Computed values

compound; space group; case; method; remark; work function φ [eV]; observed
tetragonal PdCu3As2(001); P-4m2; 11.8 Å thick film; PW91; -; 4.55; -
NaCl-type thorium monosulfide(110); -; 6.0 Å thick film; r²SCAN+SOC; -; 3.08; ThS (Fm-3m): work function 3.4 eV (Richardson value, A = 100 A/cm2K2, thermionic emission)
B20 cobalt monosilicide(001); -; 8.8 Å thick film; RPBE; -; 4.39; CoSi (P213): work function 4.87 eV (polycrystal)
TaGe2; P6222; (0001) surface, 4.5 Å film; DFT (PBE); -; 4.22; -
inverse Heusler Mn2CoAl; F-43m; (110) surface, 4.0 Å film; DFT (PBE); -; 3.98; -
Hf3SSe3Te2; Cm; sheet, 1 layer; rev-vdW-DF2; -; 5.01; -
orthorhombic PtPdGeSi(100); Pmn21; 3.6 Å thick film; DFT (PBE); -; 4.75; -
monoclinic TiNbGe2Si2(100); C2; 4.3 Å thick film; DFT (PBEsol); -; 4.41; -
Mo5As4; I4/m; (110) surface, 20.3 Å film; DFT (r2SCAN); -; 4.19; -
orthorhombic CaHfSi2(010); Amm2; 10.0 Å thick film; rVV10; -; 3.82; -
CoNiSi2; -; (010) film, about 12 Å thick (on the ordered crystal's own axes), with Ru for the outermost Co; DFT (PBEsol); -; 4.33; -
tetragonal Ni3AuIn2(100); I4mm; 5.8 Å thick film; DFT (r2SCAN); -; 4.55; -
cubic PbGe(110); F-43m; 6.8 Å thick film; DFT (PBE); -; 4.54; -
tetragonal HfGa2(001); I41/amd; 6.3 Å thick film; vdW-DF-C09; -; 3.98; -
TiNbB2; Amm2; (010) surface, 4.9 Å film; DFT (PBEsol); -; 3.96; -
rock-salt germanium carbide(001); Fm-3m; 10.8 Å thick film; DFT (r2SCAN); -; 4.57; -
rhombohedral PtCoSi4(11-20); R-3m; 3.9 Å thick film; DFT (PBEsol); -; 4.82; -
D022 tantalum trialuminide(100); I4/mmm; 5.8 Å thick film; DFT (PBE); -; 4.38; TaAl3 (phase not stated): work function 3 eV (1500 K, approximate)
hexagonal Cu3Sn(0001); P63/mmc; 8.4 Å thick film; DFT (r2SCAN); doubtful: the k-mesh, or the interpolation on it, may be too coarse; 4.58; -
Zr2AlN MAX phase(10-10); -; 11.2 Å thick film; AM05; -; 3.19; -
monoclinic NbWMoS6; Cm; atomically thin sheet, layer count 2; DFT (PBEsol); -; 6.00; -
cubic Ta2NbIr(110); Fm-3m; 4.5 Å thick film; DFT (LDA); -; 4.60; -
VSnS3Se; P21/m; sheet, 2 layers; r²SCAN+rVV10; -; 5.91; -
HfMoSe2Te2; -; sheet; hybrid DFT (HSE06); doubtful: this k-mesh is coarse for a metal; 4.67; -
orthorhombic ZrSi2 (zirconium disilicide); Fddd; (001) facet, 8.9 Å thick film; DFT (PBE); -; 3.32; ZrSi2 (Cmcm): work function 3.9 eV
Mg3Zn2O5; C2/m; (100) surface, 17.5 Å film; PBE+D3; -; 5.33; -
Zr2Ti2VN5; Imm2; (010) surface, 6.5 Å film; DFT (LDA); -; 3.22; -
tetragonal LaCu2Si2(100); I4/mmm; 6.2 Å thick film; DFT (r2SCAN); -; 3.88; -
tetragonal HfTiC2(110); P4/mmm; 6.7 Å thick film; DFT (PBE); -; 4.08; -
MoSi2-type CuZr2(110); -; 6.8 Å thick film; MS2; -; 3.91; -
L12 LaPd3(111); Pm-3m; 4.8 Å thick film; DFT (r2SCAN); -; 3.17; -
tetragonal Co2ZrSi2(100); I4/mmm; 7.4 Å thick film; PW91; -; 4.53; -